Calculated properties

Calculations on the Ti-Nb-Ru compound Ti3NbRu in R3m, No. 160 with SCAN (remark: doubtful: it includes the strain energy of another functional's geometry) yield a ΔH_mix relative to Ti4Ru (R-3m) and Nb4Ru (R-3m) of -4.990 meV atom⁻¹.
Calculations on the Ti-Nb-Ru compound Ti2Nb2Ru in R-3m, No. 166 with r2SCAN (remark: doubtful: the cell and its end members may not have kept one structure) yield a ΔH_mix relative to Ti4Ru (R-3m) and Nb4Ru (R-3m) of 57.02 meV atom⁻¹.